Calculated properties

MnFe (P-6m2) by HSE12s → calculated energy gap 0.00 eV
Au5Ag6Ga(001) (Immm), film thickness 17.9 Å by HISS → calculated energy gap 0.00 eV
Ca4MnHgO6 (C2/m) by r2SCAN50 → calculated energy gap 4.94 eV
ScVO3(10-11) (R-3), film thickness 8.5 Å by DFT-HSE06 → calculated energy gap 2.57 eV